Formula; Case; Method; Remark; Lower-bound estimate of the decadic logarithm of the uptake-rate ratio of Cu(111) to hydroxylated Si3N4 at 250 °C; Lower-bound estimate of the decadic logarithm of the uptake-rate ratio of Cu(111) to hydroxylated Si3N4 at 350 °C; Upper bound of log10 of the Cu(111)-to-hydroxylated-Si3N4 uptake-rate ratio at 250 °C; Upper bound of log10 of the Cu(111)-to-hydroxylated-Si3N4 uptake-rate ratio at 350 °C
uncovered Cu(111) compared with OH/NH-terminated β-Si3N4(0001) (6.0 and 6.0 per nm² respectively); initial uptake of tetraisopropoxohafnium with no inhibitor, precursor at 10 Pa; transition-state theory on optB88-vdW//r²SCAN+rVV10 (no better than guessing on published processes); "r2SCAN+rVV10 missed its lab check on sticking probabilities; first steps on ideal surfaces, not a film's selectivity; the limits are for a further step that takes 1 s or no time; the slab has a lower form; this approach missed its lab check on selectivity; uptake on Cu(111) may be too high"; -1.0; -2.1; 0.0; -0.1